When polar orthorhombic zirconia (-3% (001) biaxial strain, out-of-plane dimension fixed) is calculated with CHGNet 0.3.0 (machine-learned potential), the strain energy is 29.96 meV atom⁻¹ and the average in-plane normal stress (+ tensile, − compressive) is -14.87 GPa.
We ran MACE-MPA-0 (machine-learned potential) on Pb3HfTi2O9 in P-3m1 (-3% (10-10) biaxial strain, out-of-plane dimension fixed) and found that its strain energy is 25.64 meV atom⁻¹ and its average in-plane normal stress (+ tensile, − compressive) is -11.48 GPa.
When W2Mo2SSe7 in Pm (ε_biax = +4.5% in the (001) plane) is calculated with PET-OMat-S+D3(BJ) (machine-learned potential), the strain energy is 51.31 meV atom⁻¹ and the average in-plane normal stress (+ tensile, − compressive) is 8.813 GPa.
We ran rev-vdW-DF2 on Ge2As2STe4 in R3m (ε_biax = +1% in the (0001) plane) and found that its strain energy is 1.467 meV atom⁻¹ and its average in-plane normal stress (+ tensile, − compressive) is 0.896 GPa.